DFT results

| compound | space group | case | functional | remark | result |
|---|---|---|---|---|---|
| MoS2 | - | isolated sheet, bilayer, one layer rotated by 180°, S directly above Mo | PBE+D3(BJ) | - | electron affinity χ 4.2 eV |
| monoclinic Pb3CdTe4 | No. 12 | - | MACE-MPA-0 (machine-learned potential) | - | cell volume per atom 34 Å^3/atom |
| monoclinic In2AlGaAs4 | No. 6 | (1,1) superlattice | DFT (PBEsol) | - | mean interatomic distance between gallium and its 4 nearest neighbouring atoms 2.467 Å; mean interatomic distance between aluminum and its 4 nearest neighbouring atoms 2.465 Å |
| ZrAsBr | - | isolated sheet, two monolayers stacked with a 180° twist, arsenic above arsenic | PBE+D3(BJ) | doubtful | VBM depth below vacuum 4.5 eV |
| orthorhombic In2Ga2P2SbAs | No. 25 | (1,1) superlattice | DFT (PBE) | doubtful | elastic Debye temperature θD 279.0 K |
| TaS2 | - | isolated sheet, two monolayers in the same orientation, sulfur above sulfur | rev-vdW-DF2 | - | E_vac − EF 6.1 eV |
| monoclinic Ga3AlN2Sb2 | No. 8 | - | DFT (r2SCAN) | - | cell volume per atom 19 Å^3/atom |
| ordered AlTe0.5Se0.5 | - | isolated sheet, bilayer, one layer rotated by 180°, Se directly above Te | DFT (LDA) | doubtful | VBM depth below vacuum 5.1 eV |
| C15 HfZn2 | No. 227 | - | DFT (LDA) | doubtful: the average over energy may be far from the value at the Fermi level itself, and can even change the other way | near-Fermi-level density of states (DOS, window half-width ≈ 0.4 eV) 0.896 states/eV per atom |
| HfScN2 | P4/mmm | 1 + 1 superlattice | rev-vdW-DF2 | - | cell volume per atom 11 Å^3/atom |
| CoRhNi2Cu2 | P3m1 | 1 + 1 superlattice | DFT (PBE) | - | near-Fermi-level density of states (DOS, window half-width ≈ 0.4 eV) 1.117 states/eV per atom; spin polarization near the Fermi level -45.38 %; maximum site-projected spin moment 1.705 Bohr magnetons |
| hexagonal TaInS2 | No. 187 | - | WC | - | near-Fermi-level density of states (DOS, window half-width ≈ 0.4 eV) 0.327 states/eV per atom |